We ran ωB97X-D3(BJ) on the gas-phase protolysis Mo(CH2CHCH2)Cp(CO)2 + HCOOH → Mo(CH2CHCH2)(HCOO)(CO)2 + CpH and found that its entropy of reaction at 298 K and 1 bar is 20.9 J/(mol K) and its zero-point energy correction to the reaction enthalpy is -5.6 kJ/mol.

We ran ωB97X-D3(BJ) on the gas-phase reaction Hf(MeCp)2(CH3)2 + HOSiH2OSiH2OH → Hf(OSiH2OSiH2OH)(MeCp)(CH3)2 + MeCpH (second reactant: a molecular model of a pair of neighbouring silanols; surface modeled: silica; MeCpH: 1-methylcyclopentadiene) (remark: the new group bends back onto the metal, which a surface may not allow) and found that its entropy of reaction at 298 K and 1 bar is 5.4 J/(mol K) and its zero-point energy correction to the reaction enthalpy is -4.7 kJ/mol.